First-principles data

wurtzite GaN with Sc on 37.5% of the cation sites, stress-free, one quasi-random Ga30Sc18N48 cell by PBEsol (remark: not checked against measurements) -> k_t² 11.2 %
hydroxylated (-111) surface of monoclinic HfO2 with 2.3 terminal and 2.3 bridging OH groups per nm², surface Hf atom (bonded to 6 O, and to N of the adsorbate; 1.8 Å below the adsorbate-free surface's top heavy atom) beside intact adsorbed BuNH2, coverage 0.76 × 10¹⁴ cm⁻² by r2SCAN ΔSCF on r2SCAN+rVV10 geometries (remark: its lab check passed, but had no case like this; its calibration, in a metal, may not carry over; less sure for a transition metal in a compound) -> Hf 4f7/2 binding energy (referenced to the vacuum level of the adsorbate-free surface, calibrated to one measured line) 21.40 eV
amorphous phase of In-Ga-Zn-O with 10:1:1 cation stoichiometry, In atom (bonded to 6 O at 2.17 to 2.25 Å), quenched structure 4, no defects by r2SCAN with semicore states (remark: such values missed their lab check, which had only other elements; a learned potential made the glass) -> quadrupole coupling constant C_Q of ¹¹⁵In 181 MHz
Σ41 (338)[1-10] symmetric tilt grain boundary in bcc Ta by r²SCAN (remark: not checked against measurements; may depend on the cell's size) -> separation energy 4.73 J m-2
clean Si(100)-p(2×2) surface with asymmetric dimers, Ta atom (in Cl4Ta; bonded to 4 Cl, and to Si of the surface) of reacted TaCl5 (split into Cl4Ta (on Si) and Cl (on Si)), coverage 0.85 × 10¹⁴ cm⁻² by r2SCAN+rVV10 (remark: other products may be lower) -> minimum bond distance r_min(Ta–Cl) 2.26 Å, longest Ta-Cl bond distance 2.62 Å, d(Ta–Si_surf) 2.49 Å, z coordinate relative to the highest non-hydrogen atom of the slab without adsorbate 1.7 Å
vacant O site in low-density amorphous InGaZnO4 (mass density 5.53 g/cm³), sample #5, 168 atoms by HSE06 (relaxed in HSE06) (remark: a learned potential made the glass; not checked against measurements; the RPA puts such levels lower in energy; corrected for the glass's own relaxation) -> EC − ε(+2/0) with each charge state at its lowest-energy site -0.03 eV
TaI5 adspecies on the Si termination of TaSi2(10-12) by detailed balance with unit sticking on optB88-vdW//rev-vdW-DF2 (remark: the same calculation in rev-vdW-DF2 missed its lab check on binding energies; some starts fell apart, so it may be short-lived) -> log10 k_des (s⁻¹) at 200 °C -8.8, log10 k_des (s⁻¹) at 300 °C -4.1, log10 k_des (s⁻¹) at 400 °C -0.9
amorphous phase of In-Ga-Zn-O with 2:1:2 cation stoichiometry, Zn atom (bonded to 3 O and 1 H; to 4 O without the defect; 1.94 Å from the defect) at an O vacancy holding one H (charge +1; as H on metal; the missing O was bonded to 1 In, 1 Ga and 1 Zn; nearest metals Ga at 1.8 Å, Zn at 1.9 Å, In at 2.2 Å, In at 3.5 Å and Ga at 3.5 Å) by HSE06 on r2SCAN geometries (remark: such values missed their lab check; a learned potential made the glass) -> ⁶⁷Zn C_Q 33.3 MHz
gas-phase reaction MoO2Br2 + SiH(OSiH3)3 → MoH(O)(OSi(OSiH3)3)Br2, second reactant: a molecular model of a hydride; surface modeled: silica by ωB97X-D3(BJ) -> S(TS) − S(separated reactants) at 298 K and 1 bar on the singlet spin surface -204.3 J/(mol K), vibrational zero-point component of Δ‡H on the singlet PES referenced to the separated reactants 3.5 kJ mol⁻¹
amorphous SiO2 with 4.1×10¹⁴ OH/cm², reaction O-H* + HfCpCl3 → O-HfCl3* + CpH (HfCpCl3 = trichloro(cyclopentadienyl)hafnium) at a full inhibitor layer of (dimethylamino)trimethylsilane (bound by SiMe3(NMe2) + H* → SiC3H9* + C2H7N; 2.8 per nm²), surface cell area 1.45 nm² by ωB97M-V//r2SCAN+rVV10 (remark: not checked against measurements; a higher saddle may lie on the way; one patch of a glass that a learned potential made; the slab has a lower form) -> transition-state energy referenced to the reactants at infinite separation 2.21 eV, activation barrier relative to the adsorbed state 2.90 eV, increase in TS energy caused by the inhibitor, relative to the uninhibited surface, each at its best site 2.09 eV
the gas-phase dissociative ionization e⁻ + ZrFCl3 → ZrCl3⁺ + F + 2 e⁻ by PBE0-D3(BJ)//ωB97X-D3(BJ) (remark: not checked against measurements) -> 0 K thermochemical threshold energy 14.18 eV
the reaction CH2C(C)CH2* → CH2CCH2* + C* on Al-terminated θ-CuAl2(001) by RPBE//rev-vdW-DF2 (remark: the surface itself rearranges; the saddle has no imaginary mode on a rigid slab; a much lower path may exist) -> forward barrier Ea,fwd, referenced to the adsorbed reactant 1.97 eV
CF3 on Ru(0001) precovered with 0.25 ML O in hcp sites, (2×2) cell, 0.99 intact molecules per nm² by rev-vdW-DF2 -> length of the shortest adsorbate-to-surface C-Ru bond 2.14 Å
gas-phase reaction SiH3(NHMe) → SiH4 + HN=CH2 by transition-state theory on CCSD(T)//PBE0-D3(BJ) (remark: not checked against measurements) -> common logarithm of the unimolecular rate coefficient in the high-pressure limit (s⁻¹), 200 °C -25.6, common logarithm of the unimolecular rate coefficient in the high-pressure limit (s⁻¹), 300 °C -18.9, common logarithm of the unimolecular rate coefficient in the high-pressure limit (s⁻¹), 400 °C -14.2
an extra Mo atom in amorphous W50Si20N30, relaxed from the largest voids, mean over sites by r²SCAN (remark: not checked against measurements; a learned potential made the glass; the glass settled further at some sites) -> insertion energy relative to bulk Mo 0.38 eV
isolated neutral Na–Fe diatomic system, classical trajectories on the repulsive branch of the lowest potential curve found, at the stated c.m. energy by scalar-relativistic MP2 (remark: not checked against measurements) -> momentum transfer cross-section σmt at a collision energy of 100 eV 2.74 Å², momentum transfer cross-section σmt at a collision energy of 300 eV 1.52 Å², momentum transfer cross-section σmt at a collision energy of 1000 eV 0.704 Å², momentum transfer cross-section σmt at a collision energy of 3000 eV 0.325 Å²
charge-compensated Al/Sc co-doped polar orthorhombic Hf0.5Zr0.5O2 (Pca2_1) with Al on 6.25% and Sc on 6.25% of cation sites and vacancies on 3.12% of O sites, mechanically free, single Hf14Zr14Al2Sc2O62 SQS, monodomain, long axis as 1, polarization as 3, sign of P taken from the fluorite reference by PBEsol (remark: not checked against measurements; a more distorted form of the stress-free polar phase is lower) -> elastic tensor component C11 322 GPa, elastic tensor component C22 364 GPa, elastic tensor component C33 355 GPa, elastic tensor component C23 120 GPa, elastic tensor component C13 98 GPa, elastic tensor component C12 131 GPa
associated pair of Mg-on-Al and Hf-on-Al defects in wurtzite AlN, located at the 180° domain wall with wall plane (10-10), zigzag IDB* with a defect of charge 0 per 93 Å² of wall, located at (0.333, 0.667, 0) and (-0.667, -0.333, 0) in non-polar parent coordinates by r2SCAN+rVV10 -> minimum bond length at Hf in the domain where the defect is lowest in energy 1.97 Å, Bader charge of Hf in its preferred domain 2.32 e
Y6Pt13Ga4 (Im-3m), r2SCAN-relaxed structure by r2SCAN + spin-orbit coupling -> ρ₀λ figure of merit in the constant-mean-free-path approximation 35.3 ×10⁻¹⁶ Ω m²
ScSi (Cmcm), 0.2 at.% excess Sc by r2SCAN + transition-state theory with r2SCAN vibrations (remark: this method missed its lab check on diffusion in compounds; a lower path may exist) -> local Arrhenius slope −kB ∂ln D/∂(1/T) at 300 °C for net-transport, non-tracer D of Si along c 1.14 eV, log₁₀ of the c-axis Si diffusivity for net mass transport (not the tracer diffusivity) in cm²/s at 100 °C -18.2, log₁₀ of the c-axis Si diffusivity for net mass transport (not the tracer diffusivity) in cm²/s at 300 °C -12.9, log₁₀ of the c-axis Si diffusivity for net mass transport (not the tracer diffusivity) in cm²/s at 400 °C -11.4, pre-exponential factor of the net-transport (non-tracer) diffusion coefficient of Si along the c axis 0.001 cm²/s, c-axis diffusion activation volume of Si for net transport, not tracer diffusion 0.40 atomic volumes
NiSi2P3 (Imm2), r²SCAN geometry, a < c < b setting by r2SCAN + Boltzmann transport with a constant mean free path (remark: this method missed its lab check; so anisotropic that a polycrystal's value can lie far from the mean) -> nH(295 K) from the magnitude of the mean Hall coefficient 0.320 ×10²² cm⁻³, 295 K Hall mobility per nm of MFP 5.57 cm²/(V s)
ZrC (Fm-3m), bound H–vacancy pair, with the vacancy on the C site, by r²SCAN (remark: not checked against measurements) -> log10 of the vacancy concentration per host atom required to trap 50% of the H at 100 °C -24.5, log10 of the vacancy concentration per host atom required to trap 50% of the H at 400 °C -13.5, log10 of the vacancy concentration per host atom required to trap 50% of the H at 800 °C -8.5
Cl-precovered Rh(111) (6.0 Cl per nm²) with adsorbed BH3, supercell area of 1.01 nm² by optB88-vdW//rev-vdW-DF2 (remark: the same calculation in rev-vdW-DF2 missed its lab check on clean surfaces) -> binding energy to the surface (negative if bound) -1.87 eV, ΔΔE_ads vs. clean surface (positive = weaker binding) 0.57 eV
HCHO adsorbate on the Si termination of hexagonal MoSi2(10-11) by RPBE//rev-vdW-DF2 (remark: the same calculation in rev-vdW-DF2 missed its lab check on binding energies) -> harmonic Gibbs free energy of adsorption at 10 Pa and 200 °C -0.03 eV, harmonic Gibbs free energy of adsorption at 10 Pa and 300 °C 0.23 eV, harmonic Gibbs free energy of adsorption at 10 Pa and 400 °C 0.49 eV